Simulation summary

With r2SCAN+D4, we obtain for ordered In0.5Ga0.5S (space group R3m) ((0001)-plane biaxial strain: +2%) a harmonic average of the effective mass of holes over crystal directions of 0.313 m0. Calculations on ordered Ge0.5Si0.5O2 (space group P2_1/c) (+2% [001] uniaxial strain, lateral dimensions fixed) with GGA-PBEsol yield a harmonic average of the effective mass of holes over crystal directions of 1.292 m0, a strain-induced change in total energy of 4.406 meV atom⁻¹ and a uniaxial stress (tension positive) of 7.893 GPa.